{"formula": "C dangling bond back-bonded to three Si atoms near the interface of SiO2 on the polar faces of 4H-SiC (model 3)", "case": "0.7 Å into the 4H-SiC from interface 2, the C face, (000-1), of 4H-SiC against SiO2, total charge 0, reaction: C• + H2 → C-H + H", "xc": "DFT (r2SCAN)", "remark": "one path at one site in one model; the same calculation in HSE06 missed its lab check", "energy change from the isolated neutral dangling bond and gaseous H2 to the initial state [eV]": 0.08, "E_TS relative to neutral DB + H2(g) [eV]": 0.39, "FS energy referenced to the separated reactants, neutral dangling bond and gas-phase H2 [eV]": 0.23, "total-energy change from separated reactants to separated products [eV]": 0.24}